First-principles data

Cu₂Au₅In in I4/mmm, tetragonal by r²SCAN → bare conduction-electron plasma energy Ep 7.24 eV, plasmonic figure of merit −ε′/ε″ at 633 nm 1.8, total solar absorptance of an opaque surface 23 %, daylight transmittance of a 10 nm film 41 %, energy width ΔE of the hyperbolic window 0.00 eV, avg. Im ε_inter for λ from 800 to 2500 nm 32
Sr2NiNbO6 in I4/m by r²SCAN+U → bare conduction-electron plasma energy Ep 1.70 eV, unscreened plasma energy (minimum over polarisation directions) 1.57 eV, energy of the lowest plasmon mode 6.59 eV, total solar absorptance of an opaque surface 82 %, daylight transmittance of a 10 nm film 85 %, energy width ΔE of the hyperbolic window 0.00 eV
MgAu₂In in Pmmn, orthorhombic by r²SCAN → bare conduction-electron plasma energy Ep 7.33 eV, unscreened plasma energy (minimum over polarisation directions) 7.03 eV, energy of the lowest plasmon mode 11.05 eV, plasmonic figure of merit −ε′/ε″ at 633 nm 1.0, total solar absorptance of an opaque surface 20 %, daylight transmittance of a 10 nm film 17 %
Hf₂CuC in Cmcm, orthorhombic by r²SCAN → bare conduction-electron plasma energy Ep 3.41 eV, unscreened plasma energy (minimum over polarisation directions) 3.04 eV, energy of the lowest plasmon mode 16.25 eV, total solar absorptance of an opaque surface 48 %, daylight transmittance of a 10 nm film 31 %, energy width ΔE of the hyperbolic window 0.00 eV
Pd₂AgAu in P4/mmm, tetragonal by r²SCAN → bare conduction-electron plasma energy Ep 6.16 eV, unscreened plasma energy (minimum over polarisation directions) 6.01 eV, plasmonic figure of merit −ε′/ε″ at 633 nm 0.36, total solar absorptance of an opaque surface 35 %, daylight transmittance of a 10 nm film 29 %, energy width ΔE of the hyperbolic window 0.00 eV
CaLaPt2As2 in P-3m1 by r²SCAN → bare conduction-electron plasma energy Ep 3.77 eV, unscreened plasma energy (minimum over polarisation directions) 0.85 eV, energy of the lowest plasmon mode 13.94 eV, plasmonic figure of merit −ε′/ε″ at 633 nm 0.04, total solar absorptance of an opaque surface 52 %, daylight transmittance of a 10 nm film 46 %
SrYNi₂Si₄ in Amm2, orthorhombic by r²SCAN → bare conduction-electron plasma energy Ep 4.74 eV, unscreened plasma energy (minimum over polarisation directions) 3.40 eV, energy of the lowest plasmon mode 15.77 eV, total solar absorptance of an opaque surface 47 %, daylight transmittance of a 10 nm film 35 %, energy width ΔE of the hyperbolic window 0.00 eV
Ir₂ZnSn in I4/mmm, tetragonal by r²SCAN → bare conduction-electron plasma energy Ep 6.68 eV, unscreened plasma energy (minimum over polarisation directions) 5.95 eV, energy of the lowest plasmon mode 19.77 eV, plasmonic figure of merit −ε′/ε″ at 633 nm 0.02, total solar absorptance of an opaque surface 41 %, daylight transmittance of a 10 nm film 35 %
ScTaCr4 in F-43m by r²SCAN → bare conduction-electron plasma energy Ep 3.93 eV, energy of the lowest plasmon mode 10.32 eV, plasmonic figure of merit −ε′/ε″ at 633 nm 0.26, total solar absorptance of an opaque surface 36 %, daylight transmittance of a 10 nm film 11 %, avg. Im ε_inter for λ from 800 to 2500 nm 44
Ni₃In₂Se₂ in R3̄m, rhombohedral by r²SCAN → bare conduction-electron plasma energy Ep 3.16 eV, unscreened plasma energy (minimum over polarisation directions) 2.49 eV, total solar absorptance of an opaque surface 52 %, daylight transmittance of a 10 nm film 34 %, avg. Im ε_inter for λ from 800 to 2500 nm 18
BaLa₅Ag₆ in Cmmm, orthorhombic by r²SCAN → bare conduction-electron plasma energy Ep 4.13 eV, unscreened plasma energy (minimum over polarisation directions) 3.72 eV, energy of the lowest plasmon mode 10.26 eV, plasmonic figure of merit −ε′/ε″ at 633 nm 0.11, total solar absorptance of an opaque surface 42 %, daylight transmittance of a 10 nm film 37 %
Hf₄AsTe₅ in C2/m, monoclinic by r²SCAN+rVV10 → bare conduction-electron plasma energy Ep 2.38 eV, unscreened plasma energy (minimum over polarisation directions) 1.26 eV, energy of the lowest plasmon mode 18.15 eV, total solar absorptance of an opaque surface 55 %, daylight transmittance of a 10 nm film 34 %, energy width ΔE of the hyperbolic window 0.31 eV